{"formula": "Y2ScC", "sg": "C2/c", "xc": "r2SCAN+SOC", "ΔE_f [eV/atom]": -0.31}
{"formula": "YCuOSe", "sg": "P4/nmm, no. 129", "xc": "HSE06 hybrid DFT", "direction-averaged hole mass m_h (harmonic mean) [m_0]": 0.568}
{"formula": "ordered MoS0.5SeTe0.5", "sg": "Cm, no. 8", "xc": "rVV10", "m_e* [m_0]": 0.67}
{"formula": "BaCa7Pb16", "sg": "Pm", "xc": "r2SCAN meta-GGA", "average volume per atom [Å³/atom]": 31.9}
{"formula": "AgCuAl3", "sg": "I4mm, no. 107", "case": "(1 1 0) slab, 4.0 Å film", "xc": "DFT (PBEsol)", "γ_surf [J/m²]": 1.27}
{"formula": "IrAsTe", "sg": "P21/c, no. 14", "case": "(0 0 1) slab, 12.4 Å film", "xc": "HSE06 hybrid DFT", "remark": "doubtful: it includes the strain energy of another functional's geometry", "γ_surf [J/m²]": 1.01}
{"formula": "CaMg6Y2", "sg": "P-31m, no. 162", "case": "neutral Mg vacancy defect (VMg), 54-atom cell", "xc": "r2SCAN meta-GGA", "DOS within ~0.4 eV of E_F [states/eV per atom]": 0.826}
{"formula": "LaTl2BiSe4", "sg": "P2/m, no. 10", "xc": "r2SCAN meta-GGA", "theoretical largest eigenvalue gap in the neighborhood of the Fermi level [eV]": 0.872, "theoretical E_LUMO − E_HOMO [eV]": 0.872}